Calculated properties

| Compound | Space group | System | Functional | Computed energy gap [eV] | measured |
|---|---|---|---|---|---|
| SSeSn2 | P2_1/m, no. 11 | - | GGA-PBE | 0.54 | - |
| tellurium | P3_221, no. 154 | - | rev-vdW-DF2 | 0.51 | Te (phase not stated): band gap = 0.34 eV (4.2 K) |
| D019 Fe3Sn | P6_3/mmc, no. 194 | ISPIN = 1 | MS2 | 0.00 | - |
| B3NP2 | P3m1, no. 156 | - | revTPSS | 0.36 | - |